{"formula": "amorphous Ta75Si25 with one Ta atom replaced by Ag", "case": "mean of the per-site values", "xc": "PBEsol on r2SCAN geometries", "remark": "not checked against measurements; a learned potential made the glass", "ΔE_sub, reference: bulk Ag, bulk Ta [eV]": 1.06}
{"formula": "one Ru atom replacing one Si atom 3.1 Å under the Si-terminated (111) face of TiSi2 in the C54 structure", "case": "axes chosen so that a < b < c", "xc": "RPBE on rescaled rev-vdW-DF2 geometries", "remark": "the same calculation in rev-vdW-DF2 missed its lab check on pure metals; the clean surface is partly reconstructed", "Ru-for-Si substitution energy vs. solid ruthenium and silicon [eV]": 0.56, "E_seg (vs. equivalent site 4.4 Å deep, negative when this site is preferred) [eV]": -0.38}
{"formula": "S substituting for one Al atom at a depth of 5.8 Å in Al-terminated RuAl(100)", "xc": "r2SCAN+rVV10 on rescaled rev-vdW-DF2 geometries", "remark": "the same calculation in rev-vdW-DF2 missed its lab check on pure metals", "substitution energy ΔE_sub (S reservoir: H2S gas minus H2, Al reservoir: solid Al) [eV]": 1.52}
{"formula": "I substituting for one Al atom at a depth of 5.7 Å in Al-terminated NiAl(100)", "xc": "rev-vdW-DF2", "remark": "this method missed its lab check on pure metals; the clean slab may be magnetic", "reaction energy for substituting I for Al, consuming HI(g) and yielding ½ H2(g) and Al(s) [eV]": 4.50}
{"formula": "C in place of one Ir atom 2.2 Å below the stepped Ir(211) surface", "case": "C relaxes off the site", "xc": "r2SCAN+rVV10 on rescaled rev-vdW-DF2 geometries", "remark": "the same calculation in rev-vdW-DF2 missed its lab check on pure metals", "ΔE_sub for C replacing Ir, with μ(C) = E(CH4, gas) − 2 E(H2, gas) and μ(Ir) = E(solid Ir) per atom [eV]": 2.01, "E_seg (vs. equivalent site 4.6 Å deep, negative when this site is preferred) [eV]": -2.45}
{"formula": "N-substituted Cu(110) (one host atom replaced in the top layer)", "case": "N displaced from the lattice site after relaxation", "xc": "RPBE on rescaled rev-vdW-DF2 geometries", "remark": "the same calculation in rev-vdW-DF2 missed its lab check on pure metals", "substitution energy of N for Cu (N referenced to gas-phase NH3 minus 3/2 H2, Cu to solid Cu) [eV]": 2.70, "E_seg (vs. equivalent site 3.7 Å deep, negative when this site is preferred) [eV]": -1.11}
{"formula": "As_Ta defect 1.2 Å beneath the Si-terminated (10-12) surface of TaSi2", "xc": "r2SCAN+rVV10 on rescaled rev-vdW-DF2 geometries", "remark": "the same calculation in rev-vdW-DF2 missed its lab check on pure metals; metastable, as the impurity lies lower away from the site", "substitution energy of As for Ta (As referenced to gas-phase AsH3 minus 3/2 H2, Ta to solid Ta) [eV]": 2.28}
{"formula": "Br substituting for one Si atom at a depth of 4.5 Å in Si-terminated IrSi(011)", "case": "b < a < c setting", "xc": "rev-vdW-DF2", "remark": "this method missed its lab check on pure metals; a whole plane shifted sideways, so it may depend on the slab's size", "reaction energy for substituting Br for Si, consuming HBr(g) and yielding ½ H2(g) and Si(s) [eV]": 3.76}
{"formula": "Cl_Ta defect 4.0 Å beneath the Al-terminated (110) surface of Al3Ta", "case": "Cl displaced from the lattice site after relaxation", "xc": "r2SCAN+rVV10 on rescaled rev-vdW-DF2 geometries", "remark": "the same calculation in rev-vdW-DF2 missed its lab check on pure metals", "reaction energy for substituting Cl for Ta, consuming HCl(g) and yielding ½ H2(g) and Ta(s) [eV]": 3.21}
{"formula": "Ru-substituted Rh(100) (one host atom replaced in the top layer)", "xc": "RPBE on rescaled rev-vdW-DF2 geometries", "remark": "the same calculation in rev-vdW-DF2 missed its lab check on pure metals", "Ru-for-Rh substitution energy vs. solid ruthenium and rhodium [eV]": 0.46, "E_seg (vs. equivalent site 3.7 Å deep, negative when this site is preferred) [eV]": 0.39}
{"formula": "single Zn_Al defect in the first atomic layer of RhAl(110) (Al/Rh termination)", "xc": "r2SCAN+rVV10 on rescaled rev-vdW-DF2 geometries", "remark": "the same calculation in rev-vdW-DF2 missed its lab check on pure metals", "Zn-for-Al substitution energy vs. solid zinc and aluminum [eV]": 1.00, "E_seg (vs. equivalent site 4.3 Å deep, negative when this site is preferred) [eV]": -0.12}
{"formula": "F_Mo in Mo(100) (site depth 1.4 Å)", "case": "F displaced from the lattice site after relaxation", "xc": "r2SCAN+rVV10 on rescaled rev-vdW-DF2 geometries", "remark": "the same calculation in rev-vdW-DF2 missed its lab check on pure metals; metastable, as a structure with a displaced host atom lies over 1 eV lower", "reaction energy for substituting F for Mo, consuming HF(g) and yielding ½ H2(g) and Mo(s) [eV]": 3.39, "E_seg (vs. equivalent site 4.6 Å deep, negative when this site is preferred) [eV]": -0.75}
{"formula": "one Ag-for-Al substitution 2.3 Å deep in θ-CuAl2(001) with Al termination", "xc": "BEEF-vdW on rescaled rev-vdW-DF2 geometries", "remark": "the same calculation in rev-vdW-DF2 missed its lab check on pure metals", "Ag-for-Al substitution energy vs. solid silver and aluminum [eV]": 0.54, "E_seg (vs. equivalent site 4.7 Å deep, negative when this site is preferred) [eV]": 0.06}
{"formula": "single Ir_Al defect in the first atomic layer of Al3Sc(111) (Al/Sc termination)", "xc": "r2SCAN+rVV10 on rescaled rev-vdW-DF2 geometries", "remark": "the same calculation in rev-vdW-DF2 missed its lab check on pure metals", "Ir-for-Al substitution energy vs. solid iridium and aluminum [eV]": -0.55, "E_seg (vs. equivalent site 4.9 Å deep, negative when this site is preferred) [eV]": 0.50}
{"formula": "substitutional Sb on the Ni site 0.7 Å below the Ni-terminated δ-Ni2Si(100) surface", "case": "lattice parameters b < a < c, Sb moves off the lattice site on relaxation", "xc": "rev-vdW-DF2", "remark": "this method missed its lab check on pure metals; the clean slab may be magnetic", "incorporation energy of Sb in place of Ni (Sb supplied by gaseous SbH3 minus 3/2 H2, removed atom added to the ferromagnetic Ni crystal) [eV]": -1.52}
{"formula": "copper incorporated at one Si lattice site 4.4 Å beneath the Si-terminated (112) surface of MoSi2 (tetragonal)", "xc": "r2SCAN+rVV10 on rescaled rev-vdW-DF2 geometries", "remark": "the same calculation in rev-vdW-DF2 missed its lab check on pure metals", "Cu-for-Si substitution energy vs. solid copper and silicon [eV]": 1.79}
{"formula": "S in place of one Rh atom 0.8 Å below the Si-terminated MnP-type RhSi(011) surface", "case": "axes b < a < c, S relaxes off the site", "xc": "RPBE on rescaled rev-vdW-DF2 geometries", "remark": "the same calculation in rev-vdW-DF2 missed its lab check on pure metals", "substitution energy ΔE_sub (S reservoir: H2S gas minus H2, Rh reservoir: solid Rh) [eV]": 1.79, "E_seg (vs. equivalent site 3.3 Å deep, negative when this site is preferred) [eV]": -1.40}
{"formula": "P_Zr defect 4.3 Å beneath the Si-terminated (021) surface of ZrSi2", "case": "axes c < a < b, P relaxes off the site", "xc": "BEEF-vdW on rescaled rev-vdW-DF2 geometries", "remark": "the same calculation in rev-vdW-DF2 missed its lab check on pure metals", "substitution energy of P for Zr (P referenced to gas-phase PH3 minus 3/2 H2, Zr to solid Zr) [eV]": 4.10}
{"formula": "Pt substituting for one Si atom in the top layer of the Ni/Si-terminated NiSi(010) surface", "case": "b < a < c setting", "xc": "RPBE on rescaled rev-vdW-DF2 geometries", "remark": "the same calculation in rev-vdW-DF2 missed its lab check on pure metals", "Pt-for-Si substitution energy vs. solid platinum and silicon [eV]": 0.31, "E_seg (vs. equivalent site 5.0 Å deep, negative when this site is preferred) [eV]": -1.07}
{"formula": "B_Si in TiSi(210) (Si/Ti-terminated, site depth 3.4 Å)", "case": "axes b < c < a", "xc": "BEEF-vdW on rescaled rev-vdW-DF2 geometries", "remark": "the same calculation in rev-vdW-DF2 missed its lab check on pure metals", "substitution energy of B for Si (B referenced to gas-phase BH3 minus 3/2 H2, Si to solid Si) [eV]": -0.51, "E_seg (vs. equivalent site 5.0 Å deep, negative when this site is preferred) [eV]": -0.11}
{"formula": "Ag substituting for one Si atom at a depth of 4.6 Å in Si-terminated NiSi2(111)", "xc": "RPBE on rescaled rev-vdW-DF2 geometries", "remark": "the same calculation in rev-vdW-DF2 missed its lab check on pure metals", "Ag-for-Si substitution energy vs. solid silver and silicon [eV]": 0.65}
{"formula": "P in place of one Pt atom 4.6 Å below the Pt(111) surface", "xc": "rev-vdW-DF2", "remark": "this method missed its lab check on pure metals", "substitution energy of P for Pt (P referenced to gas-phase PH3 minus 3/2 H2, Pt to solid Pt) [eV]": -0.41}
{"formula": "Sn_W in W(100) (site depth 4.6 Å)", "xc": "BEEF-vdW on rescaled rev-vdW-DF2 geometries", "remark": "the same calculation in rev-vdW-DF2 missed its lab check on pure metals", "substitutional energy of Sn at the W site (reference states: crystalline α-Sn and W) [eV]": 2.24}
{"formula": "In_Ru in Ru(10-10) (site depth 4.6 Å)", "xc": "RPBE on rescaled rev-vdW-DF2 geometries", "remark": "the same calculation in rev-vdW-DF2 missed its lab check on pure metals", "substitution energy of In for Ru (In referenced to gas-phase InH3 minus 3/2 H2, Ru to solid Ru) [eV]": -0.56}
{"formula": "amorphous Ti42C17N41 with one Ti atom replaced by Nb", "case": "mean of the per-site values", "xc": "r2SCAN", "remark": "not checked against measurements; a learned potential made the glass", "ΔE_sub, reference: bulk Nb, bulk Ti [eV]": 1.03}
{"formula": "Mo_Co in CoSi(100) (Co/Si-terminated, site depth 3.0 Å)", "xc": "BEEF-vdW on rescaled rev-vdW-DF2 geometries", "remark": "the same calculation in rev-vdW-DF2 missed its lab check on pure metals; the clean slab may be magnetic", "E_sub (Mo from Mo(s), Co to FM Co(s)) [eV]": 1.60}
{"formula": "single Cu_Al defect in the first atomic layer of IrAl(110) (Al/Ir termination)", "xc": "RPBE on rescaled rev-vdW-DF2 geometries", "remark": "the same calculation in rev-vdW-DF2 missed its lab check on pure metals", "Cu-for-Al substitution energy vs. solid copper and aluminum [eV]": 2.01, "E_seg (vs. equivalent site 4.4 Å deep, negative when this site is preferred) [eV]": 0.01}
{"formula": "single As_Al defect in the first atomic layer of CoAl(110) (Al/Co termination)", "xc": "rev-vdW-DF2", "remark": "this method missed its lab check on pure metals", "substitution energy of As for Al (As referenced to gas-phase AsH3 minus 3/2 H2, Al to solid Al) [eV]": -1.07, "E_seg (vs. equivalent site 4.1 Å deep, negative when this site is preferred) [eV]": -1.58}
{"formula": "Ta_Nb defect 4.1 Å beneath the Si-terminated (10-12) surface of NbSi2", "xc": "rev-vdW-DF2", "remark": "this method missed its lab check on pure metals", "Ta-for-Nb substitution energy vs. solid tantalum and niobium [eV]": 0.22}
{"formula": "single F_Co defect in the first atomic layer of CoSi2(110) (Co/Si termination)", "case": "F displaced from the lattice site after relaxation", "xc": "RPBE on rescaled rev-vdW-DF2 geometries", "remark": "the same calculation in rev-vdW-DF2 missed its lab check on pure metals", "formation energy of substitutional F on the Co site, with μ_F from gas-phase HF − ½ H2 and μ_Co from ferromagnetic bulk Co [eV]": 0.21, "E_seg (vs. equivalent site 3.8 Å deep, negative when this site is preferred) [eV]": -2.55}
{"formula": "Pt in place of one Ru atom 2.2 Å below the Ru/Si-terminated CsCl-type RuSi(110) surface", "xc": "BEEF-vdW on rescaled rev-vdW-DF2 geometries", "remark": "the same calculation in rev-vdW-DF2 missed its lab check on pure metals", "Pt-for-Ru substitution energy vs. solid platinum and ruthenium [eV]": 0.47, "E_seg (vs. equivalent site 4.2 Å deep, negative when this site is preferred) [eV]": -0.33}
{"formula": "Ru in place of one Si atom 4.4 Å below the Si-terminated tetragonal WSi2(112) surface", "case": "Ru relaxes off the site", "xc": "BEEF-vdW on rescaled rev-vdW-DF2 geometries", "remark": "the same calculation in rev-vdW-DF2 missed its lab check on pure metals", "Ru-for-Si substitution energy vs. solid ruthenium and silicon [eV]": 2.39}